First-principles data

* gold antimonide (Au₅Sb₂) (No. 166): r²SCAN, from the Fermi surface ⟨ω_p⟩ (r2SCAN) 6.93 eV